Computed values

We ran CAM-B3LYP on In2AuSbTe2 [I-4m2, no. 119] (using the AgIn2SbTe2 cell parameters) and found that its calculated smallest valence-to-conduction band gap at the same k-point is 1.996 eV. When Al3GaAsSb3 [R3m, no. 160] is calculated with PET-OMat-S+D3(BJ) (machine-learned potential), the G_Hill is 30.09 GPa, the aggregate Young's modulus Y (VRH) is 76.68 GPa, the C11 is 101.8 GPa, the C12 is 36.60 GPa, the C13 is 29.98 GPa and the C33 is 112.5 GPa. When SnZnHf4O2 [P-6m2, no. 187] is calculated with vdW-DF3-opt2, the volume is 15.8 A^3/atom. When CdZnBe2Se4 [I-4, no. 82] is calculated with PBEsol (remark: without LO-TO splitting), the highest Γ-point phonon frequency is 515 cm⁻¹. When MnCrV4 [P4/mmm, no. 123] is calculated with PBEsol, the density of states within about 0.2 eV of the Fermi energy is 0.839 states/eV per atom. We ran r2SCAN+rVV10 on NiK4Sb2S8 [P-1, no. 2] (using the K4NiP2S8 cell parameters) and found that its calculated Eg is 1.21 eV. We ran r2SCAN on NiZrSi [C2/m, no. 12] and found that its formation enthalpy is -0.84 eV atom⁻¹. We ran optB88-vdW on ScNi3B2 [P6/mmm] and found that its volume is 10.5 A^3/atom. We ran r2SCAN on Pt2Mo-type Ni2V [Immm, no. 71] (-1.6% equibiaxial strain in (001)) and found that its longest Ni–neighbour distance in the first coordination sphere is 2.558 angstrom and its strain perpendicular to the (001) plane is 1.218 %. We ran HSE06 on KGaO2 [I-42d] and found that its calculated smallest valence-to-conduction band gap at the same k-point is 4.846 eV. When PbZnSe2 [Cm] is calculated with r2SCAN+SOC, the calculated Eg is 0.97 eV. We ran TM on ZrCaN2 [R-3m, no. 166] (at 8 GPa) and found that its calculated smallest valence-to-conduction band gap at the same k-point is 1.021 eV.